Formula  Symmetry  Case  Functional  Remark  Result  experimental value
monoclinic zirconium(IV) molybdate  C2/c, no. 15  -  r²SCAN  -  √⟨u_a²⟩ of O at 298 K 0.111 Å; rms vibrational amplitude of O in the b direction at 298 K 0.109 Å; u$_{rms}$ of O along c at 298 K 0.107 Å  -
Ga$_2$Te$_2$S  Cc, no. 9  temperature: 600 K  r2SCAN+rVV10  -  median phonon mean free path for heat conduction 33 nm; v$_{median}$ of heat-carrying phonons 1.7 km/s; median relaxation time of heat-carrying phonons 18 ps  -
cubic germanium(II) telluride  Fm$\bar{3}$m, no. 225  -  HSE06 + SOC  -  intrinsic σ/τ at 300 K 0.0097 ×10¹⁸ per Ω m s; intrinsic σ/τ at 600 K 0.70 ×10¹⁸ per Ω m s; intrinsic σ/τ at 900 K 4.7 ×10¹⁸ per Ω m s  -
CaZnO$_2$  Pna2$_1$, no. 33  -  r²SCAN  -  dominant Raman mode frequency 418 cm⁻¹; percentage of the total Raman spectral area in the strongest line 19; scattering efficiency of the strongest Raman-active phonon 19 ×10⁻⁹ per cm per sr; Raman scattering efficiency integrated over the whole spectrum 99 ×10⁻⁹ per cm per sr; mean optical dielectric constant 3.54  -
IrSb$_2$  P2$_1$/c, no. 14  -  HSE06 + SOC  -  intrinsic Seebeck coefficient at 600 K 259 uV/K; intrinsic Seebeck coefficient at 900 K 161 uV/K  -
defect chalcopyrite CdAl2Se4  I-4  -  r2SCAN+rVV10  without LO-TO splitting  highest optical phonon frequency at Γ 379 cm⁻¹  -
ScTaS$_4$  P2/m, no. 10  -  HSE06 + SOC  -  intrinsic Seebeck coefficient at 600 K -138 uV/K; intrinsic Seebeck coefficient at 900 K -90 uV/K  -
BaYAgTe$_2$Se  Cmcm, no. 63  -  r2SCAN+rVV10  -  minimum Ag–Se interatomic distance 2.67 Å; minimum Ag–Te interatomic distance 2.77 Å; minimum Y–Se interatomic distance 2.94 Å; minimum Ba–Se interatomic distance 3.30 Å  -
Eu$_2$PdSi$_3$  P6/mmm, no. 191  -  r²SCAN  -  rate of change of the top mode's frequency with pressure 8.6 cm-1/GPa; Gruneisen parameter of the highest phonon mode 1.44; minimum Grüneisen coefficient of vibrational modes with wavenumbers of at least 50 cm-1 0.34; B$_0$ 72 GPa  -
CuGaTe$_2$ (copper gallium ditelluride)  R3m, no. 160  -  r2SCAN + SOC  The undoped crystal's own electrons and holes change the coefficient by 10 μV/K or more up to 10²⁰ per cm³ at 300 K, up to 10²¹ at 600 K and up to 10²¹ at 900 K, and the second set's often at heavier doping and lower temperature too. Those values, of which some even have their sign reversed, hang on the overlap, and on giving electrons and holes the same relaxation time. r2SCAN can close a real gap. HSE06 gives these bands no gap  undoped Seebeck coefficient α at 300 K (scattering rate ∝ DOS) -32 uV/K; undoped Seebeck coefficient α at 600 K (scattering rate ∝ DOS) -38 uV/K; undoped Seebeck coefficient α at 900 K (scattering rate ∝ DOS) -41 uV/K  -
Li$_2$Nb$_2$SeS$_3$  P3m1, no. 156  temperature: 300 K  r²SCAN  -  median group velocity of heat-carrying phonons along the direction of lowest thermal conductivity 2.5 km/s; median τ$_{ph}$ (heat carriers, lowest-κ direction) 17 ps  -
thortveitite (scandium pyrosilicate)  C2/m, no. 12  conduction electrons  HSE06 + SOC  -  900 K Seebeck coefficient when doped to 1e+18 carriers per cubic centimeter -720 uV/K; 900 K Seebeck coefficient when doped to 1e+19 carriers per cubic centimeter -522 uV/K; 900 K Seebeck coefficient when doped to 1e+20 carriers per cubic centimeter -326 uV/K; 900 K Seebeck coefficient when doped to 1e+21 carriers per cubic centimeter -144 uV/K  -
CsAuSe  Cmcm  -  r2SCAN+rVV10  without LO-TO splitting  highest optical phonon frequency at Γ 233 cm⁻¹  -
CoCrS3  P21/m  at 600 K  r²SCAN  -  median phonon mean free path for heat conduction 22 nm; v$_{median}$ of heat-carrying phonons 3.1 km/s; median relaxation time of heat-carrying phonons 6.3 ps  -
W$_3$MoS$_8$  P$\bar{6}$m2, no. 187  -  HSE06 + SOC  -  intrinsic electron or hole concentration at 600 K 2.1e+14 per cm³; intrinsic electron or hole concentration at 900 K 2.6e+16 per cm³  -
Ba$_4$HfTi$_3$O$_{12}$  I4mm, no. 107  -  r²SCAN  -  maximum clamped-ion Pockels coefficient 1.13 pm/V  -
AlCl3  C2/m, no. 12  -  r2SCAN+rVV10  -  ΔE$_{hull}$ 0.0 meV atom⁻¹; cohesive energy (E$_{coh}$) 3.78 eV atom⁻¹; volumetric mass density 2.51 g/cm3  cohesive energy 3.59 eV per atom (heats of formation), density 2.44 g/cm³ (288 to 298 K)
ZnSnSbAs  I212121  -  r2SCAN+rVV10  -  rms atomic displacement of zinc per Cartesian direction at 298 K 0.121 Å; rms atomic displacement of tin per Cartesian direction at 298 K 0.106 Å; rms atomic displacement of antimony per Cartesian direction at 298 K 0.106 Å; rms atomic displacement of arsenic per Cartesian direction at 298 K 0.104 Å  -
MnFeOTe  P2$_1$/m, no. 11  -  r²SCAN  -  average Mn vibrational frequency ω$_{av}$ 169 cm⁻¹; average Fe vibrational frequency ω$_{av}$ 194 cm⁻¹; average O vibrational frequency ω$_{av}$ 392 cm⁻¹; average Te vibrational frequency ω$_{av}$ 101 cm⁻¹  -
scheelite-type CsO4Ru  #88  -  r²SCAN  has imaginary modes  largest imaginary phonon frequency -29 cm⁻¹  -
ungemachite (K$_3$Na$_8$Fe(NO$_3$)$_2$(SO$_4$)$_6$·6H$_2$O)  -  -  r2SCAN+U+rVV10 and HSE06  -  wavenumber of the most intense infrared band 3527 cm⁻¹; band strength A of the most intense IR absorption 8911 km/mol; infrared intensity sum 44343 km/mol; ω$_{LO}$,max 3557 cm⁻¹  -
Ge$_2$P$_2$S$_6$  Pc, no. 7  temperature: 300 K  r2SCAN+rVV10  -  third- to second-order force ratio F$_3$/F$_2$ in percent at classical thermal displacements 16; percentage of the inverse lifetime of heat-carrying phonons due to four-phonon collisions 9; percentage of κ$_{lat}$ carried by phonon coherences 11  -
Y$_2$O$_2$(CO$_3$) (yttrium dioxycarbonate)  Cmcm, no. 63  -  r²SCAN  -  volume 12.1 Å^3/atom  -
BaTeS$_3$  Pnma, no. 62  conduction electrons  HSE06 + SOC  -  300 K Seebeck coefficient when doped to 1e+18 carriers per cubic centimeter -596 uV/K; 300 K Seebeck coefficient when doped to 1e+19 carriers per cubic centimeter -399 uV/K; 300 K Seebeck coefficient when doped to 1e+20 carriers per cubic centimeter -204 uV/K; 300 K Seebeck coefficient when doped to 1e+21 carriers per cubic centimeter -46 uV/K  -